Simulation summary

Task: estimate the DD-r2SCAN + one-dimensional multiphonon theory with HSE06 coupling result for Sn on Hf's site next to interstitial H in monoclinic HfO2 (P21/c) (net spin 0 μB at charge -1 and 1 μB at charge -2, in a metastable form at charge -1) (remark: one charge is never the lowest (negative U); the pair isn't bound at some charges; from an extrapolated curve; such values missed their lab check badly, and real capture can be far faster).
Answer: direct multiphonon capture cross-section at 300 K (electron capture at charge -1) 4.1e-16 cm²

Q: What does DD-r2SCAN + one-dimensional multiphonon theory with HSE06 coupling give for interstitial H next to interstitial N in wurtzite GaN (P63mc) (net spin 1 μB at charge +1 and 0 μB at charge 0) (remark: from an extrapolated curve; depends on where the coupling is taken; such values missed their lab check badly, and real capture can be far faster)?
A: The direct multiphonon capture cross-section at 300 K (hole capture at charge 0) is 3.1e-18 cm².

Q: What does r2SCAN + one-dimensional multiphonon theory with HSE06 coupling give for ruthenium at the silicon position (RuSi) in 4H-SiC (on the hexagonal site of Si, net spin 0 μB at charge 0 and 1 μB at charge -1) (remark: from an extrapolated curve; such values missed their lab check badly, and real capture can be far faster)?
A: The direct multiphonon capture cross-section at 300 K (electron capture at charge 0) is 6.8e-15 cm².